First-principles data

m-HfO2, point defect Hf(i), charge +3, spin 1/2, about C1 symmetry, nucleus: Hf with 7 O at 2.00 to 2.24 Å, 2.92 Å from the atom with the most spin by DD-PBE0 on HSE06 geometries (remark: hardly checked against measurements for such a metal; the orbital term is left out, and may be large; the isotropic part lacks core polarization) => ¹⁷⁷Hf isotropic hyperfine parameter a_iso -4.52 MHz, b(¹⁷⁷Hf) in A∥ = a + 2b 1.28 MHz